DFT results

Fe5GaIn2 (P4/mmm), P = 5 GPa
functional: GAM
calculated E_gap: 0.0 eV

ZrPtSi3 (P2/m)
functional: r2SCAN meta-GGA
average Pt-site bond length (5 nearest neighbors): 2.374 angstrom

InAl2P2As (P3m1), in the GaAl2P2As lattice
functional: DFT (PBEsol)
average electron effective mass: 0.38 m_e

TaNb2MoS8 (Pmm2)
functional: rev-vdW-DF2
near-Fermi-level density of states (DOS, window half-width ≈ 0.4 eV): 0.592 states/eV per atom

IrMn (P4/mmm)
functional: PBEsol+SOC
magnetic moment per atom: 0.0 μB/atom

Rb4NaH5 (R-3m)
functional: DFT (PBEsol)
calculated minimum vertical band gap: 2.734 eV

MgHg3S2Se2 (R3m), -1% biaxial strain in the (0001) plane
functional: DFT (PBEsol)
E(ε) − E(0): 1.539 meV per atom
direction-averaged in-plane stress σ_ip (positive for tension): -0.907 GPa

Sc2Cu6Ge (C2/m), P = 9 GPa
functional: SevenNet-0 (machine-learned potential)
V/N: 14 A^3/atom

La4SnPTe2 (P2/m)
functional: DFT-LDA
remark: doubtful: it includes the strain energy of another functional's geometry
formation enthalpy: -1.4 eV atom⁻¹

LiSb3O4Br2 (Amm2)
functional: r2SCAN meta-GGA
calculated E_gap: 2.0 eV

Zr3Ir2PdZnIn2 (Amm2)
functional: MACE-MPA-0 (machine-learned potential)
remark: without LO-TO splitting
top zone-centre optical mode: 214 cm⁻¹

Zr3NbTi2Ge4 (Amm2), (100)-plane biaxial strain: -1.6%
functional: DFT (PBEsol)
near-Fermi-level density of states (DOS, window half-width ≈ 0.2 eV): 0.853 states/eV per atom
E(ε) − E(0): 7.264 meV per atom
direction-averaged in-plane stress σ_ip (positive for tension): -4.175 GPa